{"compound": "an O vacancy near the interface of orthorhombic HfO2(100) on amorphous SiO2", "system": "0.3 Å into the orthorhombic HfO2 from interface 1", "method": "r2SCAN", "remark": "one site in one model; the same calculation in HSE06 missed its lab check", "transition level above valence band of orthorhombic HfO2 (+2/0) [eV]": 2.94, "transition level above valence band of orthorhombic HfO2 (0/-1) [eV]": 4.18, "transition level above valence band of orthorhombic HfO2 (-1/-2) [eV]": 4.34}